Computed values

gaseous TaCl5(SMe2), name: pentachloro(dimethyl sulfide)tantalum by ωB97M-V//ωB97X-D3(BJ) (remark: DFT may falsely share the charge between the ion's pieces) => change in the cation's energy on relaxing from the neutral's geometry (the cation is in loosely held pieces) -1.07 eV
an isolated pair of neutral P and Hf atoms, lowest electronic state found, spin-unrestricted by scalar-relativistic CCSD(T) (remark: less sure, as one determinant describes the pair poorly; unlike r2SCAN's) => net number of unpaired spins (1.2 Å apart) 1
amorphous In-Ga-Zn oxide (In:Ga:Zn = 4:1:1), O atom (bonded to 4 In at 2.09 to 2.46 Å), defect-free, quenched sample 3 by HSE06 on r²SCAN geometries (remark: such values missed their lab check; a learned potential made the glass) => quadrupole coupling C_Q of ¹⁷O 3.87 MHz
Ru<sub>2</sub>Si [Pnma], random distribution of Si on the Ru sublattice, concentration 9% on the ruthenium sublattice, 6.2 per 100 sites overall by DFT (PBEsol) => typical distance from Si to the nearest Si 2.75 Å, typical distance from Si to the nearest Ru 2.39 Å, typical distance from Ru to the nearest Ru 2.69 Å
Ga<sub>2</sub>O<sub>3</sub> (amorphous), Ga atom (bonded to 5 O at 1.87 to 1.98 Å) (the higher in coupling of 2 such), quenched structure 4, no defects by LAK on r²SCAN geometries (remark: such values missed their lab check; a learned potential made the glass; the sign means little, as η is near 1) => quadrupole coupling C_Q of ⁷¹Ga 15.2 MHz
loss of a C atom from CHC* to the Ru(10-11) surface, leaving CH* + C* by rev-vdW-DF2 (remark: this method missed its lab check) => activation barrier from the adsorbed reactant 0.52 eV
reaction Mo(OH)* → Mo* + OH* on Si-terminated hexagonal MoSi2(10-11) by r²SCAN+rVV10//rev-vdW-DF2 (remark: the same calculation in rev-vdW-DF2 missed its lab check; the saddle has no imaginary mode on a rigid slab) => activation barrier from the adsorbed reactant 0.87 eV
polar orthorhombic (Pca21) HfO2 with Al on 6.25% of the cation sites and compensating vacancies on 1.56% of the O sites, (001) film at -1% biaxial strain, one quasi-random Hf30Al2O63 cell, uniform polarization reversal with the polar and spacer layers swapping roles by DFT-LDA (remark: not checked against measurements) => switching barrier 60.6 meV per formula unit, energy of the reversed state relative to the start, with the dopants left in place 30.0 meV per formula unit, spontaneous polarization (half the charge switched along c) 51.3 μC/cm²
amorphous Al2O3 with 7.2 OH per nm², reaction [C6H5N]H* + HfCl4 → [C6H5N]HfCl3* + HCl at a full inhibitor layer of aniline (bound by aniline + OH* → C6H6N* + H2O; 4.5 per nm²), less one molecule per cell,, 1.11 nm² cell, gas at 10 Pa by transition-state theory on rev-vdW-DF2//r²SCAN+rVV10 (remark: not checked against measurements; one patch of a glass that a learned potential made; the slab has a lower form; with estimated vibrations) => log10 of the rate constant of the reaction from the adsorbed state in s⁻¹ (250 °C) -2.6
reaction of the OH⁻ anion with Si(OSiH<sub>3</sub>)<sub>2</sub>F–OSiH<sub>3</sub> (model compound for SiO<sub>2</sub>) that cleaves the Si–O linkage in water, with 3 extra explicit water molecules and 1 M etchant, via an associative route by ωB97M-V/C-PCM//B3LYP-D4 (remark: this method missed its lab check) => Gibbs energy barrier at 25 °C (largest rise from the reactants or any minimum reached first) 47.0 kJ/mol, log10 of the Eyring rate per bond in s⁻¹ (25 °C, 1 mol/L of etchant) 4.6
*Mo(NH)(OH)Cl → *Mo(NH)Cl + *OH on β-Mo<sub>2</sub>N(001) (Mo/N-terminated) by r²SCAN+rVV10//rev-vdW-DF2 (remark: this method puts whole depositions too far uphill) => reaction energy (each species adsorbed separately) 0.30 eV
antiperovskite Ca3TlN, at the r2SCAN equilibrium geometry by r²SCAN + SOC => product ρλ of resistivity and mean free path (constant mean free path) 21.9 ×10⁻¹⁶ Ω m²
5-layer stack of BN in Ab Ca Ac Ca Ac stacking, stacking sequence read from the bottom up, capital letters denote anions by rev-vdW-DF2 (remark: not checked against measurements) => lattice constant (fixed at the lone layer's) 2.509 Å, interlayer binding energy (per interface) 21.22 meV/Å², electrostatic potential step (vacuum above minus below) -138.3 mV, out-of-plane 2D polarization (positive upward) -1.225 pC/m
amorphous In-Ga-Zn-O (In:Ga:Zn = 3:1:1), Ga atom (bonded to 5 O; 3.88 Å from the defect) at an O vacancy (charge 0; the missing O was bonded to 2 In and 1 Zn; nearest metals In at 2.0 Å, Zn at 2.1 Å, In at 2.6 Å, In at 2.7 Å and Ga at 3.4 Å) by HSE06 on r²SCAN geometries (remark: such values missed their lab check; a learned potential made the glass; it may ionize in a larger cell) => quadrupole coupling C_Q of ⁷¹Ga 15.3 MHz
loss of Cl⁺ from gas-phase ZrCl<sub>3</sub>(NCO)⁺ leaving neutral ZrCl<sub>2</sub>(NCO) by ωB97M-V//ωB97X-D3(BJ) (remark: not checked against measurements) => dissociation energy at 0 K 6.95 eV
polar orthorhombic ZrO<sub>2</sub> with Ge substituting for 6.25% of the cations, -1% biaxially strained (001) film, disorder represented by a single Zr<sub>30</sub>Ge<sub>2</sub>O<sub>64</sub> SQS, concerted polarization flip via Pbcm as the oxygens pass between cations from one side of their plane to the other by r²SCAN+rVV10 (remark: not checked against measurements) => switching barrier 135.9 meV per formula unit, energy of the reversed state relative to the start, with the dopants left in place 0.3 meV per formula unit, spontaneous polarization (half the charge switched along c) 75.4 μC/cm²
rutile TiO<sub>2</sub>, (101) film at -3% biaxial strain, space group P21/c, the ideal rutile cell's axes by PBEsol on r²SCAN+rVV10 geometries (remark: not checked against measurements) => mean Born effective charge of Ti along a 6.58 e, mean Born effective charge of Ti along b 6.41 e, mean Born effective charge of Ti along c 7.52 e, mean Born effective charge of O along a -3.29 e, mean Born effective charge of O along b -3.20 e, mean Born effective charge of O along c -3.76 e
a shorted capacitor of tetragonal (P4mm) PbTiO3 (001) between Rh-ended RhAl(001) electrodes, 16 cation planes thick, ending in TiO2 below and PbO above, CsCl-type RhAl strained to fit the film, abrupt single-domain model, at the top electrode by LDA on r²SCAN+rVV10 geometries (remark: the same calculation in r2SCAN+rVV10 missed its lab check; the electrode is strained by up to 7.8%; carriers spilled into the film in r2SCAN+rVV10, so barriers and fields reflect a pinned band edge, not the interface; includes any change in the interface's bonding) => change in the electron barrier on polarization switching (pointing away from the electrode minus toward it) 0.18 eV
Ni<sub>2</sub>TaAl [Fm-3m], monocrystalline with (001) top facet, current flow along [110], zero surface specularity by RPBE + a Boltzmann size-effect model (remark: not checked against measurements; its bulk resistivity comes from a calculation that missed its lab check; the lattice has imaginary phonons at 295 K in one or more functionals) => thin-film resistivity at 295 K (5 nm thick) 70.7 μΩ cm, thin-film resistivity at 295 K (10 nm thick) 66.2 μΩ cm, thin-film resistivity at 295 K (20 nm thick) 64.0 μΩ cm
OH adsorbed on Mo(110) already carrying 6.2 Br adatoms per square nanometre, lateral cell area: 1.12 nm² by rev-vdW-DF2 => shortest bond from adsorbate O to surface Mo 2.14 Å, O-H bond length within the adsorbate 0.98 Å
H interstitial in amorphous In-Ga-Zn-O (In:Ga:Zn = 3:2:1), mean over samples by HISS + transition-state theory with r²SCAN prefactors (remark: a learned potential made the glass; the activation energy is too high, to judge by measurements) => log10 of the defect's diffusivity in cm²/s (charge +1, at 100 °C) -18.9, log10 of the defect's diffusivity in cm²/s (charge +1, at 200 °C) -15.2, log10 of the defect's diffusivity in cm²/s (charge +1, at 300 °C) -12.7, log10 of the defect's diffusivity in cm²/s (charge +1, at 400 °C) -11.0
alpha-quartz SiO2 [P3221], C on Si's site by DD-RSH-CAM => zero phonon line (electron capture at charge +1) 7.76 eV, relaxation energy (electron capture at charge +1) 3.19 eV, mean phonon energy (electron capture at charge +1) 66 meV, lower bound on the Huang Rhys factor (electron capture at charge +1) 48.1, classical barrier to nonradiative capture (electron capture at charge +1) 1.64 eV, emission peak if radiative (electron capture at charge +1) 4.57 eV
loss of SiH<sub>2</sub> from cyclo[C(CH<sub>3</sub>)(SiH<sub>2</sub>)CHCHCHCH](a) to give MeCp(a) + SiH<sub>2</sub>(a) on PtSi (Si-terminated (011) surface, cell edges b < a < c) by r²SCAN+rVV10//rev-vdW-DF2 (remark: not checked against measurements) => reaction energy (each species adsorbed separately) 0.25 eV
Bi-doped antipolar orthorhombic Pbca Hf<sub>0.5</sub>Zr<sub>0.5</sub>O<sub>2</sub> with 18.8% Bi on the cation sites and 4.69% charge-compensating O vacancies on the O sites, zero external stress, random alloy modelled by one Hf<sub>13</sub>Zr<sub>13</sub>Bi<sub>6</sub>O<sub>61</sub> SQS by r²SCAN+rVV10 (remark: not checked against measurements) => shortest edge of the pseudocubic cell 5.060 Å, middle edge of the pseudocubic cell 5.158 Å, longest edge of the pseudocubic cell 5.322 Å